{"compound": "WV", "space_group": "Pm-3m", "system": "vanadium-site Zr (Zr_V), 1 in every 16 substituted", "method": "r2SCAN+SOC", "substitution energy E_sub [eV]": 1.61}
{"compound": "In2Mg6N", "space_group": "Fm-3m", "system": "neutral In vacancy defect (VIn), 72 atoms per supercell", "method": "DFT (r2SCAN)", "average outward displacement of the defect's nearest neighbors [Å]": 0.030, "displacement d_max of the most displaced host atom [Å]": 0.058}
{"compound": "Zr3HfO", "space_group": "R-3m", "method": "DFT-PBEsol", "density of electronic states g(E) within roughly 0.4 eV on either side of the Fermi level [states/eV per atom]": 0.821}
{"compound": "1T-silicon ditelluride", "system": "Te-site Br (BrTe), 1 in every 18 substituted", "method": "DFT (LDA)", "density of electronic states g(E) within roughly 0.4 eV on either side of the Fermi level [states/eV per atom]": 0.397}